Task: estimate the PBEsol on HSE06 geometries result for a Co-on-Si substitution in 4H-SiC (4H, charge state 0, S = 1/2, hexagonal Si site, approximately Cs symmetry) (remark: may be spin-contaminated).
Answer: spin population summed over all C atoms 0.23 electrons, spin population summed over all Co atoms 0.65 electrons and spin population summed over all Si atoms 0.12 electrons